Q: What does HSE06 give for BaSrZnTeO₆ in P4₂/nnm, no. 134?
A: The theoretical VBM–CBM gap is 3.0 eV.

Q: What does DD-r2SCANH with spin-orbit coupling give for Sr₂ZnO₂Se in R3m, no. 160?
A: The theoretical VBM–CBM gap is 4.1 eV.